Simulation summary

compound & symmetry & case & theory & remark & result & observed \\
\hline
low-temperature Li3AsO4 & - & (010) facet, atoms: as cut & r2SCAN+rVV10 & - & VBM depth below vacuum (semi-local functional) 6.38 eV; χ (semilocal DFT) 1.16 eV & - \\
As2 K1 P1 Zn4 & P4/mmm, No. 123 & (100) facet & r2SCAN+rVV10 & - & VBM depth below vacuum (semi-local functional) 4.88 eV; χ (semilocal DFT) 4.65 eV & - \\
spinel Ni2GeO4 & - & (100) facet, atoms: as cut, against: GaAs & r2SCAN+U & - & VBM depth below vacuum (semi-local functional) 6.85 eV; χ (semilocal DFT) 4.03 eV; ΔE_c relative to GaAs without a hybrid functional 0.12 eV; VBO for holes coming from GaAs (non-hybrid DFT) 1.73 eV; limiting barrier height for carriers from GaAs without a hybrid functional 0.12 eV & - \\
Mn1 O6 Sn2 & Pbcn, No. 60 & (100) facet & r2SCAN+U+rVV10 & from the mean of two faces 0.4 eV apart & VBM depth below vacuum (semi-local functional) 8.55 eV; χ (semilocal DFT) 6.48 eV & - \\
ordered Mg0.5Zn0.5S & Pna21, No. 33 & (010) facet & r²SCAN & - & VBM depth below vacuum (semi-local functional) 6.58 eV; χ (semilocal DFT) 3.15 eV & - \\
Ca2 O8 Pt3 & R-3m, No. 166 & (11-20) facet & r2SCAN+rVV10 & - & VBM depth below vacuum (semi-local functional) 5.37 eV; χ (semilocal DFT) 3.95 eV & - \\
wolframite InTaO4 & P2/c & (010) surface, against: water & r²SCAN & - & VBM depth below vacuum (semi-local functional) 7.25 eV; χ (semilocal DFT) 2.99 eV & - \\
As4 Si3 & I-42m, No. 121 & (001) facet & r2SCAN+rVV10 & - & VBM depth below vacuum (semi-local functional) 4.93 eV; χ (semilocal DFT) 4.57 eV & - \\
monoclinic ZrO2 & P21/c, No. 14 & (11-1) facet & r²SCAN & - & VBM depth below vacuum (semi-local functional) 7.12 eV; χ (semilocal DFT) 2.96 eV & ZrO2 (phase not stated): electron affinity = 2.4 eV \\
Bi2 O1 Sr4 & I4mm, No. 107 & (110) facet & r2SCAN+rVV10 & a learned potential puts a cut that couldn't be used 0.15 J/m² lower & VBM depth below vacuum (semi-local functional) 2.50 eV; χ (semilocal DFT) 1.26 eV & - \\
Al2 Ge1 N4 Zn1 & Pmn21, No. 31 & (010) facet & r2SCAN+rVV10 & about 0.6 eV less on a face of like energy & VBM depth below vacuum (semi-local functional) 6.44 eV; χ (semilocal DFT) 2.90 eV & - \\
Ge1 Na2 O6 U1 & P21/m, No. 11 & (100) facet & r2SCAN+rVV10 & - & VBM depth below vacuum (semi-local functional) 5.93 eV; χ (semilocal DFT) 3.56 eV & - \\
Ca3 O8 P2 & R-3m, No. 166 & (0001) facet, atoms: as cut & r2SCAN+rVV10 & - & VBM depth below vacuum (semi-local functional) 3.62 eV; χ (semilocal DFT) -2.71 eV & - \\
Ag1 Bi2 O4 Rb1 & C2/m, No. 12 & (010) facet, atoms: as cut, against: InP & r2SCAN+rVV10 & - & VBM depth below vacuum (semi-local functional) 5.08 eV; χ (semilocal DFT) 2.93 eV & - \\
Ca6 O8 Ti1 & Fm-3m, No. 225 & (100) facet & r²SCAN & from the mean of two faces 0.4 eV apart & VBM depth below vacuum (semi-local functional) 4.89 eV; χ (semilocal DFT) 0.91 eV & - \\
Cd2 O1 S1 & Pna21, No. 33 & (100) facet & r2SCAN+rVV10 & - & VBM depth below vacuum (semi-local functional) 6.37 eV; χ (semilocal DFT) 5.49 eV & - \\